DFT results

Ti impurity at the bcc W Σ5 (210)[001] symmetric tilt GB, on W sites, solute coverage 1.11 atoms/nm² by r2SCAN => shortest titanium-tungsten distance 2.76 angstrom, net atomic charge of the Ti solute from Bader analysis 1.31 e, extra boundary-normal displacement of the grains compared with the clean boundary (positive = expansion) 0.01 angstrom